Calculated properties

YHg2 (space group #191) was studied in PET-OMat-S (machine-learned potential) (remark: without LO-TO splitting), where its highest Γ-point phonon frequency equals 131 1/cm.

HfPt2Ag (space group #139) was studied in LDA (VWN), where its mean density of states in a window of roughly ±0.2 eV centred on EF equals 0.338 states/eV per atom and its average Fermi velocity equals 6.100 10⁵ m/s.